Calculated properties

crystal & symmetry & system & experiment & functional & remark & result \\
\hline
gamma-molybdenum monocarbide(11-20) surface & P-6m2 & 10.2 Å thick & - & LDA (VWN) & - & N(E) within ~0.2 eV of E_F 0.450 states/eV per atom \\
Fe3Co2Pt(110) surface & P4/mmm & 3.9 Å thick & - & DFT-PBE & - & E_vac − E_F 4.80 eV \\
Zn3InAl6 & P1 & - & - & MACE-MPA-0 (machine-learned potential) & - & bulk modulus B_0 61 GPa \\
Ta2WMoAl12 & Pmmm & neutral Al vacancy (site 2 of 6), 32-atom cell & - & DFT-PBEsol & doubtful & N(E) within ~0.4 eV of E_F 0.299 states/eV per atom \\
AuGaTe2 & P3m1 & Zn substituting for Ga, 25% Zn & - & DFT (LDA) & - & N(E) within ~0.4 eV of E_F 0.257 states/eV per atom \\
layered Li2MnO3 & - & neutral V_Li (site 2 of 3), cell size N_atoms = 36 & - & DFT-r2SCAN & doubtful & net spin magnetisation per cell 0.009 μB; maximum local spin moment 2.422 μB \\
gallium arsenide(110) surface & - & 6.1 Å thick & bulk GaAs (cubic, F-43m): band gap = 1.35 eV & DFT-PBEsol & - & computed direct gap E_g,dir 0.927 eV \\
fcc indium(001) surface & - & 7.2 Å thick & - & DFT-PBE & - & N(E) within ~0.2 eV of E_F 0.552 states/eV per atom \\